Computed values

Crystal & Space group & Case & Functional & Remark & Result \\
\hline
orthorhombic BiTi₈O₇(010) grown on orthorhombic BaCl₂(001) & - & - & r2SCAN+rVV10 & this method failed a lab check: work of separation & interfacial work of separation 0.679 J/m^2 \\
orthorhombic Gd₃GaO₆(110) on top of tetragonal K₂PdCl₄(201) & - & - & r2SCAN+rVV10 with HSE06 band edges & 4f levels left out & valence band offset E_v(Gd₃GaO₆) − E_v(K₂PdCl₄) 1.56 eV; conduction band offset E_c(Gd₃GaO₆) − E_c(K₂PdCl₄) 3.83 eV \\
tetragonal SnO₂(101) on top of monoclinic Nb₂O₅(100) & - & - & r2SCAN+rVV10 with HSE06 band edges & - & valence band offset E_v(SnO₂) − E_v(Nb₂O₅) 0.00485 eV; conduction band offset E_c(SnO₂) − E_c(Nb₂O₅) -1.25 eV \\
tetragonal GeO₂(110) on top of orthorhombic AlInN₂(010) [wurtzite (10-10)] & - & - & r2SCAN+rVV10 with HSE06 band edges & - & valence band offset E_v(GeO₂) − E_v(AlInN₂) -3.10 eV; conduction band offset E_c(GeO₂) − E_c(AlInN₂) -1.87 eV \\
cubic CdS(100) on top of orthorhombic PbZrO₃(001) & - & - & r2SCAN+rVV10 with HSE06 band edges & - & valence band offset E_v(CdS) − E_v(PbZrO₃) -0.423 eV; conduction band offset E_c(CdS) − E_c(PbZrO₃) -1.85 eV \\
Fm-3m LiI(100) on Fm-3m Li2Se(111), fit 4 & - & - & r2SCAN+rVV10 with HSE06 band edges & - & valence band offset E_v(LiI) − E_v(Li₂Se) -1.13 eV; conduction band offset E_c(LiI) − E_c(Li₂Se) 0.161 eV \\
hexagonal zirconium monoxide & - & - & HSE & - & calculated E_gap 0.00 eV \\
hexagonal Mo₂Ni₃P & P6₃/mmc & partner: Zn(0001) & r2SCAN+rVV10 & - & adhesion energy per unit area on Zn(0001) calculated with r2SCAN+rVV10 3.33 J/m^2 \\
hexagonal ZnO(0001)A on top of orthorhombic Ca₂SnO₄(010) & - & - & r2SCAN+rVV10 with HSE06 band edges & - & valence band offset E_v(ZnO) − E_v(Ca₂SnO₄) 0.262 eV; conduction band offset E_c(ZnO) − E_c(Ca₂SnO₄) -1.69 eV \\
cubic Co₂FeAl(111) grown on orthorhombic BeSiN₂(010) & - & - & r2SCAN+rVV10 & - & shortest distance across the interface 1.83 angstrom; interface dipole -0.649 eV \\
cubic Fe(100) grown on cubic SiC₂N₄(100) & - & - & r2SCAN+rVV10 & - & shortest distance across the interface 1.89 angstrom; interface dipole -2.56 eV \\
orthorhombic MoAl₃ & Immm & partner: Mg(0001) & r2SCAN+rVV10 & - & adhesion energy per unit area on Mg(0001) calculated with r2SCAN+rVV10 1.67 J/m^2; W_ad/W_coh with Mg(0001) (r²SCAN+rVV10) 1.18; r2SCAN+rVV10 interfacial energy with Mg(0001) 0.41 J/m^2 \\
cubic SrCl₂(110) grown on InSe(0001) (P6₃/mmc) & - & - & r2SCAN+rVV10 & - & interfacial work of separation 0.252 J/m^2; shortest distance across the interface 3.33 angstrom; interface dipole -0.0756 eV \\
cubic GaP(110) grown on cubic SiC₂N₄(110) & - & - & r2SCAN+rVV10 & - & interfacial work of separation 0.248 J/m^2; shortest distance across the interface 1.81 angstrom; interface dipole 0.347 eV \\
cubic HoRh(110) grown on cubic CaS(100) & - & - & r2SCAN+rVV10 & - & shortest distance across the interface 2.70 angstrom; interface dipole 1.62 eV \\
amorphous Zr0.6Al0.4O1.8 on 4H-SiC & - & - & r²SCAN & a learned potential made the glass & density of the insulating layer 4.51 g/cm3; electronic dielectric constant of the gate insulator 3.83 \\
Im-3m Cr(100) on R3m GeTe(11-20) & - & - & r2SCAN+rVV10 with HSE06 band edges & this method failed a lab check: a barrier's change between two metals on one substrate & electron Schottky barrier 0.753 eV \\
HfN(100)–1L-antimonene interface & - & - & r2SCAN+rVV10 with HSE06 band edges & this method failed a lab check: a barrier's change between two contacts, against spectra & electron Schottky barrier 0.632 eV; hole Schottky barrier 0.837 eV \\
rhombohedral PdCoO₂(0001) grown on orthorhombic AlGaN₂(100) [wurtzite (11-20)] & - & - & r2SCAN+rVV10 & this method failed a lab check: work of separation & interfacial work of separation 3.49 J/m^2 \\
VW & Pm-3m & - & r²SCAN & - & K_0 259 GPa \\
tetragonal Ba₂SnO₄(001) grown on cubic BaSnO₃(100) & - & - & r2SCAN+rVV10 & - & interfacial work of separation 2.88 J/m^2; shortest distance across the interface 2.06 angstrom; interface dipole -1.99 eV \\
Pm-3m KTaO3(110) on Pnma CaSnO3(001), fit 2 & - & - & r2SCAN+rVV10 with HSE06 band edges & - & valence band offset E_v(KTaO₃) − E_v(CaSnO₃) 0.119 eV; conduction band offset E_c(KTaO₃) − E_c(CaSnO₃) -0.659 eV \\
monolayer WSe2 on Cu(111) & - & - & r2SCAN+rVV10 with HSE06 band edges & this method failed a lab check: a barrier's change between two contacts, against spectra & electron Schottky barrier 0.633 eV; hole Schottky barrier 1.12 eV \\
hexagonal AlN(112̄0) grown on cubic BN(100), coincidence cell 2 & - & - & r2SCAN+rVV10 & - & interfacial work of separation 5.29 J/m^2; shortest distance across the interface 1.42 angstrom; interface dipole -0.214 eV \\